W2MoSi6 (C222) by PET-OMAD-S+D3(BJ) (machine-learned potential) (remark: without LO-TO splitting) => top zone-centre optical mode 432 cm^-1